Computed values

- Hg2BeTe3 (Cmc21), interstitial Ar: r2SCAN+rVV10 E_b of one added Ar atom -1.87 eV, ΔV on adding one Ar atom 24.1 Å^3, change in total magnetic moment of the cell on adding one Ar atom 0.00 Bohr magnetons
- Mn2FeGe3 (Cmmm), argon at an interstitial site (Ar_i): r²SCAN E_b of one added Ar atom -4.59 eV, ΔV on adding one Ar atom 15.7 Å^3, change in total magnetic moment of the cell on adding one Ar atom 1.6 Bohr magnetons
- ZrCuSiAs-type LaMnAsO, argon at an interstitial site (Ar_i): r²SCAN E_b of one added Ar atom -5.32 eV, ΔV on adding one Ar atom 41.5 Å^3, change in total magnetic moment of the cell on adding one Ar atom 0.00 Bohr magnetons
- Nb8Ni2PdSb4 (I-42m), argon at an interstitial site (Ar_i): r²SCAN (remark: with the framework broken) E_b of one added Ar atom -6.45 eV
- In3Te2 (R-3m), argon at an interstitial site (Ar_i): r2SCAN+rVV10 (remark: with one In atom pushed out of its site, with the framework broken) E_b of one added Ar atom -2.08 eV
- Mg3ZnTe4 (P-43m), interstitial Ar: r2SCAN+rVV10 E_b of one added Ar atom -1.82 eV, ΔV on adding one Ar atom 24.6 Å^3, change in total magnetic moment of the cell on adding one Ar atom 0.00 Bohr magnetons